Calculated properties

Crystal, Space group, Theory, Remark, Elastic tensor component C11 [GPa], Elastic tensor component C12 [GPa], Elastic tensor component C13 [GPa], Elastic tensor component C33 [GPa], Elastic tensor component C44 [GPa], Elastic tensor component C66 [GPa]
tetragonal sodium tetrahydridoborate, P42/nmc, PBE0, "in the model cell's axes, which needn't be the real crystal's", 38.8, 6.4, 12.4, 42.6, 9.6, 6.3